Computed values

Crystal & Symmetry & lab value & Functional & Result \\
\hline
C₂₀H₁₆FeN₆O₁₀ & P1̄ & - & r2SCAN+rVV10 & Fe local moment 3.50 Bohr magnetons \\
Ca₃V₂O₈ (calcium orthovanadate) & C2/m & Ca3V2O8 (R3c): optical gap = 3.5 eV (fundamental absorption boundary, optical absorption) & GW (G₀W₀@r2SCAN) & calculated minimum direct band gap 6.06 eV; VBM quasiparticle weight Z 0.75; quasiparticle weight at the conduction band minimum 0.76 \\
C26H30N4O9 & C2 & - & HSE06 hybrid DFT & calculated minimum direct band gap 3.70 eV; calculated band gap with SOC 3.70 eV \\
LiMnGaF₆ & P3̄1c & - & HSE06 hybrid DFT & maximum absolute local magnetic moment on Mn (atomic-sphere integration) 4.32 Bohr magnetons \\
K₂VSe₂S & P1̄ & - & r2SCAN+rVV10 & net magnetic moment μ 0.00 μ_B/atom \\
BaTeSe2 & P2/m & - & r2SCAN+rVV10 & electron effective mass along b 0.12 mₑ; c-axis electron effective mass 0.21 mₑ; electron effective mass perpendicular to the bc plane 1.6 mₑ \\
C₁₈H₁₈N₄NiO₆ & P1̄ & - & r2SCAN+rVV10 & hole effective density of states (Nv) at 300 K 2.7e+20 cm^-3; spacing between the uppermost valence band and the next one of like spin 0.43 eV; energy separation between the spin-up and spin-down valence-band maxima 0.19 eV \\
Ni₅AlSb & P4/mmm & - & r2SCAN meta-GGA & bandwidth of hyperbolic dispersion 0.00 eV; mean interband ε″ (800–2500 nm) 65 \\